zinc-blende InP in F-43m, vacancy of In, charge -2, spin 1/2, about C3v symmetry / PBEsol on HSE06 geometries / sum of In atomic spin populations: 0.07 electrons / sum of P atomic spin populations: 0.93 electrons
bixbyite In2O3 in Ia-3, Mn on In's site, charge 0, spin 2, on the In site with 6 O at a mean 2.19 Å, about C2 symmetry / DD-PBE0 on HSE06 geometries / sum of In atomic spin populations: 0.03 electrons / sum of Mn atomic spin populations: 3.87 electrons / sum of O atomic spin populations: 0.10 electrons